Task: estimate the RPBE//rev-vdW-DF2 result for the reaction IrCp(CO)2* → Ir(CO)2* + (Cp)* on Ir(111) precovered with 3.7 NH per nm² (simulation cell of 1.61 nm² in the surface plane) (remark: an adsorbate's ring lies on the surface, and has nearly left its metal; the layer has a lower arrangement that the search missed; the search may have missed a lower arrangement of the layer).
Answer: E<sub>a</sub> from the adsorbed reactant 0.44 eV

Task: estimate the r2SCAN+rVV10//rev-vdW-DF2 result for the reaction Ni(tmeda)Cl2* → NiCl2* + tmeda* on Ni/Si-terminated NiSi(111) precovered with 2.6 H per nm² (1.54 nm² cell, tmeda: tetramethylethylenediamine) (remark: the same calculation in rev-vdW-DF2 missed its lab check on clean surfaces' barriers; an adsorbed state may be short-lived; the path may rise further; only an estimate, as no saddle converged; may be bound too weakly, as this method favours another spin).
Answer: E<sub>a</sub> from the adsorbed reactant 0.35 eV